Simulation summary

With rev-vdW-DF2 with HSE06 band edges, we obtain for a gallium-for-indium substitution in bixbyite In2O3 (Ia-3, No. 206) (Wyckoff 8a site with 6 O neighbours, mean distance 2.18 Å, chemical potentials set to the elemental phases) (remark: not checked against measurements) a defect formation energy E^f for a mid-gap Fermi level of -0.48 eV and a lowest-formation-energy charge state at midgap of 0.00 e. Calculations on the reaction CCCC* → 2 C2* on Si-terminated C54-TiSi2(111) with rev-vdW-DF2 (remark: this method missed its lab check; the surface itself rearranges) yield an activation barrier relative to the adsorbed reactant of 1.19 eV. Calculations on an O atom (bonded to 2 In and 1 Ga; 3.49 Å from the defect) at interstitial H (charge -1; as H on metal; nearest metals In at 1.9 Å, In at 2.0 Å, In at 2.4 Å, Ga at 2.7 Å and Ga at 3.2 Å) in amorphous oxide of In and Ga in the atomic ratio 2:1 with r2SCAN (remark: such values missed their lab check; a learned potential made the glass; usually not the lowest form at this charge) yield a ¹⁷O C_Q of 6.11 MHz and a quadrupolar asymmetry parameter ηQ of 0.45. With HSE06 on r2SCAN geometries, we obtain for a Ga atom (neighbours O at 1.85, 1.90 and 1.90 Å; nearest metal Zn at 2.89 Å; 1.77 Å from the defect) with the most spin in its sphere at an O vacancy (charge +1; the missing O was bonded to 2 Ga and 2 Zn; nearest metals Ga at 1.8 Å, Ga at 1.8 Å, Zn at 2.3 Å, Zn at 2.4 Å and Zn at 3.5 Å) in amorphous oxide of Ga and Zn in the atomic ratio 1:1 (remark: not checked against measurements; a learned potential made the glass; this method's Ga and In couplings were 30 to 70% too small in two measured radicals; the isotropic part lacks core polarization; this form is never the stable one in HSE06) a Fermi contact term of the ⁶⁹Ga nucleus of 1993 MHz, a principal ⁶⁹Ga hyperfine coupling constant of smallest magnitude of 1930 MHz, a ⁶⁹Ga hyperfine tensor eigenvalue of second-largest magnitude of 1933 MHz and a ⁶⁹Ga hyperfine principal value (largest in magnitude) of 2118 MHz. With r2SCAN, we obtain for an O vacancy with added N near the interface of amorphous Al2O3 on amorphous InGaZnO4 (2.0 Å into the amorphous Al2O3 from interface 1) (remark: one site in one model; shallow levels aren't counted; includes a wider rearrangement of the stack) a thermodynamically stable charge state with EF at the valence band maximum of amorphous InGaZnO4 of 3 e and a stable charge state at the CBM of amorphous InGaZnO4 of -1 e. With r2SCAN-D4/SMD//B3LYP-D4, we obtain for the Si–N scission of a water-solvated silicon nitride cluster (Si(NH2)(OH)2-N(SiH3)2) by HF in combination with the H3O⁺ cation (3 extra explicit H2O, [preassociated etchant] = 1 M, associative mechanism) (remark: this method missed its lab check) a G(reactant complex) − G(separated reactants) at 25 °C of -19.1 kJ mol⁻¹, a ΔG_TS1 referenced to the separate reactants (Si–F bond making and H transfer, T = 25 °C) of -7.3 kJ mol⁻¹, a free energy of intermediate 1 (adduct) at 25 °C with respect to the separated reactants of -43.6 kJ mol⁻¹, a ΔG of TS2 vs. separated reactants (H transfer, 25 °C) of -20.4 kJ mol⁻¹, a Gibbs free energy of the second intermediate (adduct) relative to the separated reactants at 25 °C of -48.2 kJ mol⁻¹ and a free energy at 25 °C of the third activated complex (cleavage of the Si-N bond) with the separated reactants taken as zero of -36.0 kJ mol⁻¹. With r2SCAN + T-matrix and Boltzmann transport, we obtain for an iron substitutional in Si (1 × 10²⁰ cm⁻³ defects in the -1 charge state, 1 unpaired electron each, at 300 K in the relaxation time approximation, excluding scattering by free carriers) (remark: this method missed its lab check on dopants that give free carriers; leaves out scattering by the defect's spin or reorientation; rough, as its electronic state depends on the k-points) a frequency below which phonons contribute 50% of κL of 4.8 THz and a phonon MFP at 50% thermal conductivity accumulation of 49 nm. Calculations on a single Sb-for-Ti substitution 1.3 Å under the terminating Al plane of Al3Ti(110) (Sb moves off-site on relaxation) with rev-vdW-DF2 yield a Sb height above the topmost atoms of the clean surface of 0.62 Å, a Sb off-centering distance of 1.87 Å, a Sb–Al nearest-neighbour distance of 2.87 Å, a QTAIM charge of Sb of -0.87 e and a maximum displacement of the host atoms of 0.36 Å. Calculations on the gas-phase ion-pair formation e⁻ + GaH3(AsH3) → GaH3⁻ + AsH3⁺ + e⁻ with r2SCAN-D4//ωB97X-D3(BJ) (remark: not checked against measurements) yield a thermochemical threshold at 0 K of 9.70 eV. Calculations on Ta(CH3O)5* → Ta(CH3O)4* + CH3O* on Al-terminated Al3Ta(110) with optB88-vdW//rev-vdW-DF2 (remark: the same calculation in rev-vdW-DF2 missed its lab check; no saddle, as the path falls straight to the products) yield a proposed-path barrier height above the adsorbed initial state of 0.41 eV and an E_max of the proposed path vs. gas-phase reactant of -3.14 eV. Calculations on dissociative electron attachment to gas-phase InH(OH2) yielding H⁻ and In(OH2) with r2SCAN-D4//ωB97X-D3(BJ) (remark: not checked against measurements) yield a thermochemical threshold at 0 K of 1.89 eV. With ωB97M-V/C-PCM//B3LYP-D4 with no outer waters, we obtain for the reaction [Cr(NH3)5(H2O)]³⁺ + NH3 ⇌ [Cr(NH3)6]³⁺ + H2O in aqueous solution (remark: the same calculation in ωB97M-V/SMD missed its lab check) a log10 K_assoc at T = 25 °C of 5.2. With ωB97M(2)//PBE0-D3(BJ), we obtain for the gas-phase reaction AlH2(MeCp) → AlH + MeCpH (MeCpH: 1-methylcyclopentadiene) (remark: the same calculation in ωB97M-V missed its lab check on main-group barriers; a bond opens before this saddle, over an unknown barrier) an activation enthalpy at 298 K (one step) of 217.7 kJ mol⁻¹. Calculations on the surface reaction CH3N* → CH2N* + H* on the Al-terminated γ-TiAl(110) surface with rev-vdW-DF2 (remark: this method missed its lab check) yield an activation barrier relative to the adsorbed reactant of 0.97 eV. Calculations on Nb3B4 (Immm, No. 71) (r2SCAN-optimized geometry with lattice parameters a < b < c) with r2SCAN + Boltzmann transport with a constant relaxation time (remark: this method missed its lab check on Hall coefficients for a constant mean free path) yield an ordinary Hall effect (OHE) coefficient in a weak a-axis magnetic field at 295 K (negative for electrons) of -3.23 ×10⁻¹⁰ m³/C, a low-field Hall coefficient R0 for H ∥ b at T = 295 K of -0.276 ×10⁻¹⁰ m³/C, a low-field ordinary Hall coeff. (295 K, B ∥ c, n-type negative) of -1.30 ×10⁻¹⁰ m³/C and a direction-averaged ordinary low-field Hall coefficient RH at 295 K (negative for electrons) of -1.60 ×10⁻¹⁰ m³/C. With r2SCAN ΔSCF on r2SCAN+rVV10 geometries, we obtain for a Sn atom (in C6H18N3Sn; bonded to 3 N, and to Ru of the surface) of reacted Sn(NMe2)4 (split into C6H18N3Sn (on Ru) and C2H6N (on Ru)) on bare Ru(0001) (coverage 0.99 per nm²) (remark: its lab check passed, but had no case like this; its calibration, in a metal, may not carry over; other products may be lower) a Sn 3d5/2 binding energy (referenced to the Fermi level, calibrated to one measured line) of 485.63 eV.